Calculated properties

crystal; space group; system; theory; remark; density of states within about 0.2 eV of the Fermi level [states/eV per atom]
Ag2Li; P-62m; -3.6% [1-100] uniaxial strain, lateral dimensions fixed; RPBE; doubtful: the k-mesh, or the interpolation on it, may be too coarse; 0.255